First-principles data

| Compound | Space group | Theory | Result | measured |
|---|---|---|---|---|
| FePd<sub>2</sub>H<sub>2</sub> | I4/mmm | r2SCAN, from the Fermi surface | average unscreened plasma frequency 4.11 eV | - |
| Tl<sub>2</sub>S (thallium(I) sulfide) | P-3m1 | HSE06+D3 | formation energy per atom -0.33 eV/atom | Tl2S (R-3): formation enthalpy -97.1 kJ/mol (298 K) |